Q: What does DFT-PBEsol give for the band of the rock of SiH2 bonded to I and O (mixed with the skeletal bend at SiH2 bonded to I and O; twist of SiH2 bonded to I and O; one mode per cell) at the reacting site after the step O-H* + SiH2I2 → O-SiH2I* + HI on SiO2 (amorphous, surface OH: 4.1 nm⁻²) (cell area 1.5 nm²) (remark: not checked against measurements; one small patch, and a learned potential made the glass; the product may have lower forms; rough, from few k-points)?
A: The in-plane infrared intensity Ix + Iy per cell is 9.0 km/mol.

Task: estimate the DFT-PBEsol result for the band of the scissor of NH2 bonded to Si (3 modes per cell) at the reacting site after the step N-H* + Hf(NMe2)4 → N-Hf(NMe2)3* + HNMe2 on (0001)-oriented β-Si3N4 with 6.0 NH2 and 6.0 NH surface species per nm² (cell area 1.5 nm²) (remark: not checked against measurements; the product may have lower forms).
Answer: IR intensity per cell with the field normal to the surface 43 km/mol

Task: estimate the DFT-PBEsol result for the band of the Si-Cl stretch of Cl bonded to Si (mixed with the motion of the slab's own bonds; 2 modes per cell) at the reacting site after the step SiH2Cl2(g) → SiH2Cl* + Cl* (at two bonded surface atoms (bare Si and bare Si)) on Si(110) with adsorbed H covering the rest of the surface (cell area 1.3 nm²) (remark: not checked against measurements; the product may have lower forms).
Answer: IR intensity per cell with the field normal to the surface 35 km/mol

Task: estimate the rev-vdW-DF2 result for the band of the skeletal bend at Hf bonded to three Cl and two O (mixed with the antisymmetric Hf-O stretch of O bonded to three Hf; skeletal bend at Hf bonded to Cl and six O; the higher in wavenumber of 2 such; one mode per cell) at the reacting site after the step HfCl4 → HfCl3* + Cl* on clean (-111) facet of m-HfO2 (cell area 1.3 nm²) (remark: not checked against measurements; the product may have lower forms; less sure, as it couples to atoms that were held).
Answer: IR intensity per cell with the field normal to the surface 28 km/mol

Q: What does DFT-PBEsol give for the band of the symmetric C-H stretch of CH2 bonded to C and N (2 modes per cell) at the reacting site after the step Ge-H* + Hf(NEtMe)4 → Ge-Hf(NEtMe)3* + HNEtMe on H-terminated Ge(100)-(2×1) (one H per dimer atom) (cell area 1.3 nm²) (remark: not checked against measurements; the product may have lower forms)?
A: The IR intensity per cell with the field normal to the surface is 6.9 km/mol.

Task: estimate the DFT-PBEsol result for the band of the N-H stretch of hydrogen-bonded NH2 bonded to Ga (3 modes per cell) on GaN(0001) with 0.75 ML NH2 and 0.25 ML NH3 on the top-layer Ga atoms (cell area 1.0 nm²) (remark: not checked against measurements; the slab has an unscreened polarization field).
Answer: IR intensity per cell with the field normal to the surface 0.0 km/mol

Task: estimate the rev-vdW-DF2 result for the band of the Ge-H stretch of GeH bonded to Ge and two Si (one mode per cell) at the reacting site after the step Si-H* + Hf(NMe2)4 → Si-Hf(NMe2)3* + HNMe2 on dimerized 2×1 (100) surface of Si0.5Ge0.5 with one hydrogen atom chemisorbed on each dimer atom (cell area 1.2 nm²) (remark: not checked against measurements; one random arrangement of the alloy; the product may have lower forms).
Answer: IR intensity per cell with the field normal to the surface 19 km/mol

Q: What does DFT-PBEsol give for the band of the Mo-O stretch of O bonded to Mo (one mode per cell) at the reacting site after the step O-H* + MoO2Cl2 → O-MoO2Cl* + HCl on OH-terminated wurtzite ZnO(0001) (5.6 bridging OH nm⁻²) (cell area 1.1 nm²) (remark: not checked against measurements; the slab has an unscreened polarization field; the product may have lower forms; rough, from few k-points)?
A: The in-plane infrared intensity Ix + Iy per cell is 0.2 km/mol.